Simulation summary

Cu7PdPt4 [P-3m1, No. 164]
functional: TPSS
enthalpy of formation: -0.11 eV per atom

Au2Ca4Sr [P21/m, No. 11]
functional: r²SCAN
enthalpy of formation: -0.51 eV per atom

ordered ZrS1.75Se0.25 [Cm, No. 8], freestanding sheet, 1L
functional: DFT-LDA
remark: doubtful: it includes the strain energy of another functional's geometry
enthalpy of formation: -1.58 eV per atom

GaPt2La [P63/mmc, No. 194]
functional: r2SCAN+SOC
remark: doubtful: it includes the strain energy of another functional's geometry
enthalpy of formation: -1.04 eV per atom

ordered Ba0.25Ca0.75MgBi2 [I4mm, No. 107]
functional: optPBE-vdW
enthalpy of formation: -0.58 eV per atom

ordered Mg0.25Cd0.5Zn0.25S [R3m, No. 160]
functional: r²SCAN
enthalpy of formation: -1.05 eV per atom

Ni5Ag3 [Cmmm]
functional: HSE
remark: doubtful: it includes the strain energy of another functional's geometry
enthalpy of formation: 0.19 eV per atom

Pd3Co4Fe3 [P3m1, No. 156]
functional: BEEF-vdW
remark: doubtful: it includes the strain energy of another functional's geometry
enthalpy of formation: 0.13 eV per atom

Al4FeMn [P4/mmm, No. 123]
functional: r²SCAN
remark: doubtful: it includes the strain energy of another functional's geometry
enthalpy of formation: -0.22 eV per atom

KIrS2 [P-3m1]
functional: MS-PBEl
remark: doubtful: it includes the strain energy of another functional's geometry
enthalpy of formation: -0.60 eV per atom

InAl3As2Sb2 [P3m1]
functional: MS-B86bl
remark: doubtful: it includes the strain energy of another functional's geometry
enthalpy of formation: -0.24 eV per atom

ordered Tl2CSe2.5S0.5 [P1, No. 1]
functional: GGA-PBEsol
enthalpy of formation: 0.09 eV per atom

YLaS2 [R-3m, No. 166]
functional: MS-PBEl
remark: doubtful: it includes the strain energy of another functional's geometry
enthalpy of formation: -2.11 eV per atom

ordered Cs0.75Rb0.25AuO [Imm2, No. 44]
functional: GGA-PBEsol
enthalpy of formation: -0.84 eV per atom

LaCo2AsN [Cmcm]
functional: MACE-MPA-0 (machine-learned potential)
enthalpy of formation: -0.77 eV per atom

Ga3YLa2In3 [Amm2, No. 38]
functional: r²SCAN
enthalpy of formation: -0.64 eV per atom

Ti6C3SO [C2, No. 5]
functional: SCAN+rVV10
remark: doubtful: it includes the strain energy of another functional's geometry
enthalpy of formation: -1.43 eV per atom

Ag3Ti3Hf3Hg2Mg [Cmm2, No. 35]
functional: GGA-PBEsol
enthalpy of formation: -0.13 eV per atom

ordered GeSe0.375S0.125Te0.5, freestanding sheet
functional: rMS-RPBEl
remark: doubtful: it includes the strain energy of another functional's geometry
enthalpy of formation: -0.06 eV per atom

Y6N5F [C2/m, No. 12]
functional: GGA-PBEsol
enthalpy of formation: -2.02 eV per atom

GaBAs2 [P3m1]
functional: PET-OMat-S+D3(BJ) (machine-learned potential)
enthalpy of formation: 0.07 eV per atom

RhZrGe [Pnma, No. 62]
functional: vdW-DF2
remark: doubtful: it includes the strain energy of another functional's geometry
enthalpy of formation: -0.63 eV per atom

Pd2NiAu3Sn6 [C2/m]
functional: DFT-LDA
remark: doubtful: it includes the strain energy of another functional's geometry
enthalpy of formation: -0.36 eV per atom

MgSnCoF6 [P312]
functional: r2SCAN+rVV10
remark: doubtful: it includes the strain energy of another functional's geometry
enthalpy of formation: -2.79 eV per atom